Crystal & Space group & System & Theory & Remark & Result \\
\hline
tantalum vanadium oxide TaVO₄ & Cmmm, No. 65 & under biaxial strain of +0.8% in the (001) plane & DFT (PBE) & - & longest distance from Ta to its first shell of neighbours 2.011 Å; strain normal to the (001) plane -0.512 % \\
zirconium tantalum carbide ZrTaC₂ & Pmm2, No. 25 & under biaxial strain of -0.5% in the (010) plane & DFT (PBE) & - & longest distance from Ta to its first shell of neighbours 2.287 Å; strain normal to the (010) plane 0.274 % \\
Ta₃Nb₃C₂N₄ & Pm, No. 6 & under biaxial strain of -0.5% in the (010) plane & DFT (PBE) & - & longest distance from Ta to its first shell of neighbours 2.192 Å; strain normal to the (010) plane 0.219 % \\
Hf-Ta compound HfTa₃ & Cmmm, No. 65 & -1.5% axial strain in the [001] direction & DFT (PBEsol) & - & longest distance from Ta to its first shell of neighbours 3.394 Å; mean transverse strain 0.565 % \\
TaNbAsP & Imm2 & - & DFT (PBE) & - & longest distance from Ta to its first shell of neighbours 2.630 Å \\
TaNbRu2Co2 & Imm2 & -1% uniaxial strain along [010] & r2SCAN meta-GGA & - & longest distance from Ta to its first shell of neighbours 3.007 Å; mean transverse strain 0.351 % \\
TaSiCSn & Pmm2 & at 10 GPa & r2SCAN meta-GGA & - & longest distance from Ta to its first shell of neighbours 2.988 Å; change in volume -6.699 % \\
Ta-W compound TaW & Cmmm, No. 65 & under biaxial strain of +2.4% in the (001) plane & DFT (PBEsol) & - & longest distance from Ta to its first shell of neighbours 2.855 Å; strain normal to the (001) plane -2.417 % \\
Ta2Mo2Co11Ni & Amm2 & - & DFT (PBEsol) & - & longest distance from Ta to its first shell of neighbours 2.556 Å \\
lanthanum lead tantalum oxide LaPb₂TaO₆ & C2/m, No. 12 & under biaxial strain of +2.4% in the (001) plane & r2SCAN meta-GGA & - & longest distance from Ta to its first shell of neighbours 2.025 Å; strain normal to the (001) plane -3.785 % \\
beta-TaNO & P2₁/c, No. 14 & -2.4% axial strain in the [001] direction & r2SCAN meta-GGA & - & longest distance from Ta to its first shell of neighbours 2.150 Å; mean transverse strain 0.568 % \\
Ta2NbN3 & Imm2 & +2.4% biaxial strain in the (001) plane & r2SCAN meta-GGA & - & longest distance from Ta to its first shell of neighbours 2.202 Å; strain normal to the (001) plane -1.591 % \\
TaWTiN3 & Cm & +1% uniaxial strain along [010] & DFT (PBE) & - & longest distance from Ta to its first shell of neighbours 2.222 Å; mean transverse strain -0.213 % \\
scandium strontium tantalum oxide ScSr₂TaO₆ & Pmm2, No. 25 & - & DFT (PBE) & doubtful & longest distance from Ta to its first shell of neighbours 2.100 Å \\
yttrium tantalum niobium oxide Y₂TaNbO₈ & Immm, No. 71 & P = 20 GPa & DFT (PBE) & - & longest distance from Ta to its first shell of neighbours 2.015 Å; change in volume -9.188 % \\
tantalum niobium oxide Ta₃NbO₁₀ & Pm, No. 6 & under biaxial strain of -1% in the (001) plane & DFT (PBEsol) & - & longest distance from Ta to its first shell of neighbours 2.220 Å; strain normal to the (001) plane 0.778 % \\